Calculated properties

transition-state theory on rev-vdW-DF2//r2SCAN+rVV10 predicts that the reaction HfCp(OMe)3 → C8H13HfO3* + H* (by C-H scission; HfCp(OMe)3 = (cyclopentadienyl)trimethoxohafnium) on bare Cu(111) (0.88 nm² cell, gas at 10 Pa) (remark: this method missed its lab check on sticking probabilities; assumes that the H is carried off; crowded by its periodic images) has a log₁₀ of the net reaction rate per surface site (s⁻¹) at 150 °C, side reactions ignored of -6.9, a log₁₀ of the net reaction rate per surface site (s⁻¹) at 250 °C, side reactions ignored of -6.3, a log₁₀ of the net reaction rate per surface site (s⁻¹) at 350 °C, side reactions ignored of -5.8 and a log₁₀ of the net reaction rate per surface site (s⁻¹) at 450 °C, side reactions ignored of -5.4.